{"formula": "CrCsSe2", "sg": "R-3m", "xc": "PBEsol+DMFT", "largest screened d-shell local moment in the paramagnetic phase [μ_B]": 3.287, "max. d-shell μ_inst [μ_B]": 3.478}
{"formula": "MoVS2Se2", "sg": "P-6m2", "case": "neutral Se-on-S antisite, 24-atom cell", "xc": "PBEsol+DMFT", "largest screened d-shell local moment in the paramagnetic phase [μ_B]": 0.542, "max. d-shell μ_inst [μ_B]": 1.835}
{"formula": "ZnCu2GeTe4", "sg": "I-42m", "case": "Ge-site vanadium, 1 of 5 replaced", "xc": "PBEsol+DMFT", "largest screened d-shell local moment in the paramagnetic phase [μ_B]": 2.892, "max. d-shell μ_inst [μ_B]": 3.209}
{"formula": "AlPd2", "case": "film, in (001) orientation,, roughly 15 Å in thickness, outermost Pd sites occupied by Pt", "xc": "PBEsol+DMFT", "largest screened d-shell local moment in the paramagnetic phase [μ_B]": 0.005, "max. d-shell μ_inst [μ_B]": 0.653, "mass enhancement factor": 1.005}